Simulation summary

Si substituting for Co at the coincidence interface of B20 CoSi(001) with Ta-terminated WC-type TaN(0001), 8:21 surface-cell coincidence at 0° rotation, TaN strained by -0.5% and -1.5%, one antisite atom per 1.54 nm²; r²SCAN (remark: not checked against measurements; an idealized interface, with no sites tried inside the TaN; the host has moments that may be an artifact; the interface was relaxed in a higher electronic state; the conductor would break within itself first); free-surface segregation energy from a substitutional site in bulk CoSi (negative if bound) (antisite atom on the TaN fracture surface) -2.81 eV
Cl substituting for Si at the coincidence interface of B20 CoSi(001) with O-terminated α-quartz SiO2(0001), one solute atom per 1.54 nm², matched at 8:7 surface cells, rotated by 0°, SiO2 strained by 2.9% and 1.8%; r²SCAN (remark: not checked against measurements; an idealized interface, with no sites tried inside the SiO2; the partner has distorted; the host has moments that may be an artifact; the interface was relaxed in a higher electronic state; a lower, rearranged form isn't counted; the conductor would break within itself first; the fracture surfaces are metastable; the bare oxygen-rich face may have a lower form); free-surface segregation energy from a substitutional site in bulk CoSi (negative if bound) (solute on the CoSi fracture surface) -6.80 eV
Co substituting for Si at the coincidence interface of B20 CoSi(001) with two sheets of graphene, one antisite atom per 0.77 nm², matched at 4:15 surface cells, rotated by 15°, graphene strained by 0.8% and -3%; r2SCAN+rVV10 (remark: not checked against measurements; an idealized interface, with no sites tried inside the graphene; the host has moments that may be an artifact; the interface was relaxed in a higher electronic state); free-surface segregation energy from a substitutional site in bulk CoSi (negative if bound) (antisite atom on the CoSi fracture surface) -0.40 eV
Cl in place of Si at the CoSi(001) (B20) / TiN(111) (Ti-terminated) coincidence interface, area per solute 1.15 nm², supercell with 6:15 surface cells, rotation angle 0°, in-plane strains in TiN of 1.5% and -2.4%; r²SCAN (remark: not checked against measurements; an idealized interface, with no sites tried inside the TiN; may not be fully relaxed; the host has moments that may be an artifact; the interface was relaxed in a higher electronic state; the conductor would break within itself first); free-surface segregation energy from a substitutional site in bulk CoSi (negative if bound) (solute on the CoSi fracture surface) -5.32 eV